When WC-type molybdenum mononitride (space group P-6m2) is calculated with HSE06, the density of electronic states g(E) within roughly 0.4 eV on either side of the Fermi level is 0.447 states/eV per atom.
We ran MS-PBEl on orthorhombic VZnAlGa (space group Pmm2) (4 + 4 superlattice) and found that its density of electronic states g(E) within roughly 0.4 eV on either side of the Fermi level is 0.539 states/eV per atom.
When monoclinic Pd3Pt3Cu4 (space group P2/m) (1 + 1 superlattice) is calculated with PBEsol, the density of electronic states g(E) within roughly 0.4 eV on either side of the Fermi level is 0.848 states/eV per atom, the isotropic shear modulus μ (Hill approximation) is 76.11 GPa, the VRH-averaged elastic modulus E is 204.2 GPa, the polycrystalline Poisson's ratio ν (Hill average) is 0.342, the aggregate compressional wave velocity VP is 4.722 km s⁻¹ and the transverse sound velocity vt of the polycrystalline aggregate is 2.316 km s⁻¹.
We ran MS0 on ScNiAl2 (space group Cmcm) and found that its density of electronic states g(E) within roughly 0.4 eV on either side of the Fermi level is 0.416 states/eV per atom.